Compound	Space group	System	Theory	Remark	Surface energy per unit area [J m⁻²]	lab value
Cd3 Mg1 (111) surface	Pm-3m	5.1-Å-thick slab	PBE+D3(BJ)	doubtful: it includes the strain energy of another functional's geometry	0.67	-
Cu3 Pt1 (100) surface	P2/m	8.4-Å-thick slab	DFT (LDA)	-	2.34	-
alpha-Rh₂O₃ (0001) surface	-	4.7-Å-thick slab	DFT (LDA)	-	1.78	-
Nb1 W2 (100) surface	I4/mmm	4.8-Å-thick slab	PET-OMAD-S (machine-learned potential)	-	3.65	-
ZrPdSn	F-43m	(110) surface, 8.9 Å film	DFT-PBE	doubtful: it includes the strain energy of another functional's geometry	1.63	-
In5 P3 Sb2 (100) surface	Imm2	8.6-Å-thick slab	DFT (r2SCAN)	-	0.54	-
Ge1 Si1 Ti1 Zr1 (010) surface	P2₁/m	3.7-Å-thick slab	PET-MAD-S 1.6 (machine-learned potential)	-	1.72	-
Al3 As1 Ga2 Sb4 (11-20) surface	R3m	8.6-Å-thick slab	PBEsol+D3	doubtful: it includes the strain energy of another functional's geometry	0.75	-
Nb1 W6 (110) surface	C2/m	4.4-Å-thick slab	DFT-PBE	-	3.31	-
NiCuAl2	P4/mmm	(110) surface, 4.1 Å film	PET-OMat-S (machine-learned potential)	-	1.28	-
Ir1 O2 (001) surface	P4₂/mnm	6.3-Å-thick slab	DFT-PBE	doubtful: it includes the strain energy of another functional's geometry	2.26	-
TiO2(B)	C2/m	(110) surface, 10.7 Å film	Buckingham (force field)	-	1.15	TiO2 (rutile, P42/mnm): mean surface energy 2.2 J/m² (surface enthalpy)
B2 CoSi (110) surface	-	9.8-Å-thick slab	DFT-PBE	-	0.89	-
N1 O1 Ta1 (001) surface	C2/m	6.4-Å-thick slab	DFT-PBE	doubtful: it includes the strain energy of another functional's geometry	1.12	-
HfMoN2O2	C2/m	(001) surface, 13.0 Å film	DFT (r2SCAN)	-	0.67	-
Ga1 In1 P2 (100) surface	Pmn2₁	8.1-Å-thick slab	PBEsol+D3(BJ)	doubtful: it includes the strain energy of another functional's geometry	0.88	-
Co1 Cu1 (001) surface	P2/m	18.2-Å-thick slab	PET-OMat-S (machine-learned potential)	-	1.75	-
Mo1 Ni4 V1 (110) surface	C2/m	4.9-Å-thick slab	DFT-PBE	-	2.83	-
wurtzite CdSe (10-10) surface	-	11.4-Å-thick slab	WC	doubtful: it includes the strain energy of another functional's geometry	0.29	-
WAlN2	P3m1	(11-20) surface, 4.5 Å film	DFT-PBEsol	-	1.78	-
Ge1 O4 Sn1 (100) surface	Cmmm	9.7-Å-thick slab	PET-MAD-S 1.6+D3(BJ) (machine-learned potential)	-	1.58	-
Co2 Ni1 Si6 (11-20) surface	P-3m1	5.6-Å-thick slab	DFT-PBEsol	-	1.89	-
Cr1 Mo1 O4 (100) surface	Cmmm	13.0-Å-thick slab	PET-OMat-S (machine-learned potential)	not the ground state	1.77	-
MnFeCo2	Imm2	(010) surface, 6.0 Å film	DFT-PBE	doubtful: it includes the strain energy of another functional's geometry	2.57	-